{"compound": "InGaS2Se", "space_group": "Cm", "system": "(010) surface, 7.6 Å film", "method": "TM", "ionization energy [eV]": 6.26}
{"compound": "tetragonal BGeNaO4", "space_group": "No. 82", "system": "(100) surface, 7.2 Å thick layer", "method": "vdW-DF-cx", "ionization energy [eV]": 5.00}
{"compound": "orthorhombic Hf2N2Se", "space_group": "No. 71", "system": "(100) surface, 12.4 Å thick layer", "method": "TM", "ionization energy [eV]": 4.06}
{"compound": "orthorhombic Ag2Se3Sn", "space_group": "No. 36", "system": "(010) surface, 3.7 Å thick layer", "method": "DFT (LDA)", "ionization energy [eV]": 5.36}
{"compound": "orthorhombic PbS2SeSn2", "space_group": "No. 36", "system": "(110) surface, 17.0 Å thick layer", "method": "MS0", "remark": "doubtful: the cells may differ in a second way, such as a distortion that only some of them made, so their differences needn't come from the stated change", "ionization energy [eV]": 4.70}
{"compound": "SrBiBS4", "space_group": "C2/m", "system": "(110) surface, 11.2 Å film", "method": "DFT-r2SCAN", "ionization energy [eV]": 5.62}
{"compound": "orthorhombic Pb5Se4Te", "space_group": "No. 71", "system": "(010) surface, 9.3 Å thick layer", "method": "BEEF-vdW", "ionization energy [eV]": 4.72}
{"compound": "rhombohedral Ge3Se3SnTe", "space_group": "No. 160", "system": "(11-20) surface, 10.1 Å thick layer", "method": "BEEF-vdW", "ionization energy [eV]": 5.02}
{"compound": "Pt2S3Se", "system": "tellurium at the sulfur position (site 1 of 3) in a sheet, 16.7% Te-doped", "method": "HLE17", "remark": "doubtful", "ionization energy [eV]": 6.80}
{"compound": "orthorhombic Ba5Sb4", "space_group": "No. 64", "system": "(001) surface, 9.0 Å thick layer", "method": "DFT-HSE06", "ionization energy [eV]": 2.96}
{"compound": "orthorhombic In3N2P", "space_group": "No. 44", "system": "(100) surface, 5.6 Å thick layer", "method": "HISS", "ionization energy [eV]": 5.87}
{"compound": "monoclinic In4SSe3", "space_group": "No. 6", "system": "freestanding sheet, 2-layer", "method": "HISS", "remark": "doubtful", "ionization energy [eV]": 6.60}
{"compound": "Pt2SSe3", "system": "neutral platinum monovacancy (next to 2 S and 4 Se) in a sheet, calculated in a cell of 24 atoms", "method": "DFT-r2SCAN", "ionization energy [eV]": 5.47}
{"compound": "Pt3S2Se6V", "system": "freestanding sheet", "method": "mBEEF", "ionization energy [eV]": 5.70}
{"compound": "tetragonal Be2CaN2", "space_group": "No. 140", "system": "(100) surface, 11.1 Å thick layer", "method": "DFT (LDA)", "ionization energy [eV]": 5.52}
{"compound": "CaITeTl", "system": "selenium at the iodine position in a sheet, substituted fraction x = 1/9", "method": "r2SCAN+D3(BJ)", "remark": "doubtful", "ionization energy [eV]": 6.20}
{"compound": "hexagonal MgCN2 (magnesium cyanamide)", "space_group": "No. 194", "system": "(11-20) surface, 8.1 Å thick layer", "method": "WC", "ionization energy [eV]": 5.04}
{"compound": "rhombohedral IPSrZr", "space_group": "No. 160", "system": "(11-20) surface, 4.0 Å thick layer", "method": "HSE12s", "remark": "doubtful: this k-mesh is coarse for a metal", "ionization energy [eV]": 2.76}
{"compound": "RbCuC2", "space_group": "P4/mmm", "system": "(110) surface, 12.6 Å film", "method": "DFT-r2SCAN", "ionization energy [eV]": 4.47}
{"compound": "trigonal BiGaO6Te", "space_group": "No. 149", "system": "(11-20) surface, 7.8 Å thick layer", "method": "DFT-PBEsol", "ionization energy [eV]": 7.13}
{"compound": "layered perovskite strontium orthotitanate", "system": "(100) surface, 9.7 Å thick layer", "method": "DFT (LDA)", "ionization energy [eV]": 4.30}
{"compound": "orthorhombic Bi2F2OS", "space_group": "No. 26", "system": "(110) surface, 3.4 Å thick layer", "method": "DFT (LDA)", "ionization energy [eV]": 6.35}
{"compound": "orthorhombic CsSnF3 (cesium tin fluoride)", "space_group": "No. 62", "system": "(010) surface, 9.0 Å thick layer", "method": "HISS+SOC", "ionization energy [eV]": 6.25}
{"compound": "monoclinic CaGaLiN2", "space_group": "No. 14", "system": "(010) surface, 10.3 Å thick layer", "method": "PBEsol+D3", "ionization energy [eV]": 3.77}
{"compound": "Br2SeSr2", "system": "freestanding sheet", "method": "TASK", "ionization energy [eV]": 7.14}
{"compound": "monoclinic Ag2HgSe3SiTe", "space_group": "No. 8", "system": "(010) surface, 12.5 Å thick layer", "method": "r2SCAN+SOC", "ionization energy [eV]": 5.72}
{"compound": "MgZn3O4", "space_group": "I4/mmm", "system": "(100) surface, 6.4 Å film", "method": "HISS", "ionization energy [eV]": 6.04}
{"compound": "orthorhombic Cd5S3SeTe", "space_group": "No. 44", "system": "(010) surface, 8.5 Å thick layer", "method": "HISS", "ionization energy [eV]": 6.02}
{"compound": "BaCrO4", "space_group": "I41/amd", "system": "(100) surface, 11.7 Å film", "method": "DFT-PBEsol", "ionization energy [eV]": 6.93}
{"compound": "monoclinic KO3Tc", "space_group": "No. 11", "system": "(001) surface, 13.0 Å thick layer", "method": "DFT-PBEsol", "ionization energy [eV]": 3.55}
{"compound": "SeTeZr", "system": "freestanding sheet", "method": "r2SCAN+D3(BJ)-ATM", "ionization energy [eV]": 5.02}
{"compound": "monoclinic BiFeO6Pb2", "space_group": "No. 12", "system": "(010) surface, 8.5 Å thick layer", "method": "r2SCAN+rVV10", "remark": "not the ground state", "ionization energy [eV]": 5.77}